DFT results

[HSE06 on r²SCAN geometries] C-substituted BP (F-43m, 1.56% C occupancy on the B site, 6.7×10²⁰ cm⁻³), neutral dopants arranged periodically, fixed undoped r2SCAN cell, without spin-orbit interaction (remark: this method missed its lab check): calculated change in the band gap on doping (between the host-like band edges) = -0.085 eV
[HSE06 on r²SCAN geometries] Zn-doped AlSb (F-43m, 6.25% of Al sites substituted, 1.1×10²¹ cm⁻³), neutral dopants in a periodic supercell, lattice constants fixed at the undoped r2SCAN+rVV10 values, without SOC (remark: this method missed its lab check): calculated change in the band gap on doping (between the host-like band edges) = -0.063 eV
[TASK on r²SCAN geometries] InAlP2 (P-4m2) with O on 3.12% of the P sites (6.8×10²⁰ cm⁻³), ordered alloy, periodic array of neutral dopants, at the undoped r2SCAN lattice, no spin-orbit coupling (remark: not checked against measurements; other states lie between the host-like edges; the band edge that is followed isn't the host's outermost in this method): calculated change in the band gap on doping (between the host-like band edges) = 0.141 eV
[TASK on r²SCAN geometries] Be-doped GaP (F-43m, 6.25% of Ga sites substituted, 1.5×10²¹ cm⁻³), neutral dopants arranged periodically, fixed undoped r2SCAN cell, without spin-orbit interaction (remark: the same calculation in HSE06 missed its lab check): calculated change in the band gap on doping (between the host-like band edges) = -0.007 eV